{"compound": "amorphous SiO2 with 4.1 OH per nm²", "system": "band of the rock of CH2 bonded to C and N (mixed with the rock of CH3 bonded to C; one mode per cell) at the reacting site before the step (O)2Hf(NEtMe)2* + H2O → (O)2Hf(NEtMe)(OH)* + HNEtMe (earlier: Hf(NEtMe)4 binds at O-H and loses NEtMe as HNEtMe, then the grafted group loses NEtMe as HNEtMe to another O-H), 1.5 nm² cell", "method": "PBEsol", "remark": "not checked against measurements; one small patch, and a learned potential made the glass; rough, from few k-points", "absolute IR intensity A per cell (E ∥ surface, both directions summed) [km/mol]": 3.5}